First-principles data

formula	symmetry	case	method	remark	WF [eV]
CaNi₂SiAs(100)	I4mm, no. 107	7.9 Å film	r2SCAN+rVV10	-	4.20
ordered Hf₀.₈Ti₀.₂N(001)	I4/m, no. 87	6.7 Å film	r2SCAN+SOC	-	2.18
ordered GeS₀.₂₅Se₀.₇₅	-	In on the Ge site (site 1 of 3) in a sheet, 1 in 16	HSE	doubtful: the k-mesh, or the interpolation on it, may be too coarse	4.05
BaRuIrGe₂(100)	I-4m2, no. 119	12.8 Å film	r2SCAN+SOC	-	3.73
TiRu2Ge	Fm-3m	(110) surface, 8.5 Å film	HSE	-	4.25
Hf₂TiTe₆	-	neutral Te vacancy (next to 3 Hf) in a sheet, 27-atom cell	r²SCAN	-	4.66
W₂RuNi	-	slab model of the (100) surface, about 8 Å thick ({110} on the underlying tetragonal axes), with Rh for the outermost Ni	HSE	-	4.77
ordered Ca₃Ga₀.₅Al₀.₅(100)	I4/mmm, no. 139	10.5 Å film	r²SCAN	-	2.85